Simulation summary

Calculations on an O atom (bonded to 2 In and 2 Zn; 3.42 Å from the defect) at interstitial H (charge -1; as a hydroxyl; nearest metals Zn at 2.4 Å, Ga at 2.5 Å, In at 2.5 Å, In at 2.8 Å and Ga at 3.2 Å) in low-density a-InGaZnO$_{4}$ (ρ = 5.53 g/cm³) with r2SCAN meta-GGA (remark: such values missed their lab check; a learned potential made the glass; metals trap two of the electrons, and in HSE06 such forms are almost never as stable as charge +1; includes a lasting rearrangement of the glass; the sign means little, as η is near 1) yield a ¹⁷O quadrupolar coupling constant C_Q of -2.94 MHz and an asymmetry parameter of the nuclear quadrupole interaction of 0.96.